{"formula": "Σ79 (11 1 6)[11-2] symmetric tilt grain boundary in bcc W", "xc": "r²SCAN + Landauer transport", "remark": "this method missed its lab check", "ASR (area-specific resistance) [fΩ m²]": 1.30, "average probability of electron reflection [%]": 52.3, "Landauer conductance per unit area [×10¹⁵ S/m²]": 0.4032}
{"formula": "Si(001)-(2×1), bare except at the reaction site", "case": "reaction SiHCl* → Si* + HCl(g) (elimination from an adsorbed fragment; the group's Cl leaves with one of its own H atoms) bridging the two atoms of one dimer (Si and Si), 2.36 nm² slab cell", "xc": "r²SCAN+rVV10", "remark": "not checked against measurements; the path was followed in a higher electronic state; the products lie above the transition state; the saddle covers only part of the step", "overall energy barrier including desorption (largest rise from any state to a later one) [eV]": 2.62}
{"formula": "Si0.75Ge0.25(001)-(2×1) with H background coverage around the reaction site, fully strained to Si (−1.0%)", "case": "reaction Ge2H6(g) → GeH3* + GeH3* (dissociative adsorption; GeH3 goes to the Ge atom and GeH3 to the Si atom) at the two atoms of one dimer (bare Si and bare Ge), 2.36 nm² slab cell", "xc": "transition-state theory on r²SCAN+rVV10", "remark": "this method missed its lab check on barriers; one random arrangement of the alloy", "lg(r/s⁻¹) per free surface site, gas → TS, 1 Torr, 400 °C": -0.2, "lg(r/s⁻¹) per free surface site, gas → TS, 1 Torr, 600 °C": 0.3, "lg(r/s⁻¹) per free surface site, gas → TS, 1 Torr, 800 °C": 0.7, "lg(r/s⁻¹) per free surface site, gas → TS, 1 Torr, 1000 °C": 0.9, "log10 k (s⁻¹) for barrier crossing from the adsorbed state, 400 °C": 6.9, "log10 k (s⁻¹) for barrier crossing from the adsorbed state, 600 °C": 8.2}
{"formula": "rhenium–gold neutral-atom pair in isolation", "case": "lowest-energy electronic solution found, head-on encounter, energy as E_CM", "xc": "scalar-relativistic Hartree-Fock", "remark": "not checked against measurements", "distance of closest approach at 1000 eV [Å]": 0.777, "distance of closest approach at 3000 eV [Å]": 0.588}
{"formula": "Hf0.5Zr0.5O2 (Pca2₁)", "case": "biaxially strained (-1%) (111) film, single Hf16Zr16O64 SQS, coherent polarization reversal, O-crossing path through Pbcm (cation planes traversed)", "xc": "r2SCAN", "remark": "the same calculation in r2SCAN+rVV10 missed its lab check; real films switch at far lower fields", "forward-switching intrinsic E_c, from the steepest gradient of the energy–polarization path [MV/cm]": 16.2, "intrinsic E_c from the steepest slope of the path (backward) [MV/cm]": 16.3}
{"formula": "reaction IrF6(g) + 6 AlCl3(g) + 3 H2(g) → Ir(s) + 6 AlCl2F(g) + 6 HCl(g)", "xc": "ωB97M-V with measured sublimation enthalpies", "remark": "this method missed its lab check", "enthalpy of reaction at 298 K [eV]": -8.91}
{"formula": "a-SiO2 with a surface OH coverage of 4.1 per nm²", "case": "reaction [C2H3O2]* + Ru(acac)2(CO)2 → [C2H3O2]Ru(acac)2(CO)* + CO (Ru(acac)2(CO)2 = bis(acetylacetonato)dicarbonylruthenium) at a full inhibitor layer of acetic acid (bound by AcOH + OH* → C2H3O2* + H2O; 3.4 per nm²), less one molecule per cell,, lateral cell area: 1.45 nm²", "xc": "HSE06-D3(BJ)//r²SCAN+rVV10", "remark": "not checked against measurements; an unconfirmed saddle; one patch of a glass that a learned potential made; the slab has a lower form", "TS energy relative to separated reactants [eV]": 1.53, "E_a from the adsorbed state [eV]": 2.60}
{"formula": "amorphous Al2O3 with 7.2 OH per nm²", "case": "reaction Ti(NMe2)4 → TiC8H24N4(H)* (in which the surface's O-H bond parts, with what it took from the surface in brackets; Ti(NMe2)4 = tetrakis(dimethylamido)titanium), 1.11 nm² cell, gas at 10 Pa", "xc": "transition-state theory on r²SCAN+rVV10", "remark": "this method missed its lab check on sticking probabilities; no saddle was found; one patch of a glass that a learned potential made; the product can fall back, so it assumes a further step that takes 1 s; the slab has a lower form", "lg(r_net / s⁻¹) per site, competing pathways excluded, T = 150 °C": 4.2, "lg(r_net / s⁻¹) per site, competing pathways excluded, T = 250 °C": 0.8, "lg(r_net / s⁻¹) per site, competing pathways excluded, T = 350 °C": -2.3, "lg(r_net / s⁻¹) per site, competing pathways excluded, T = 450 °C": -4.5}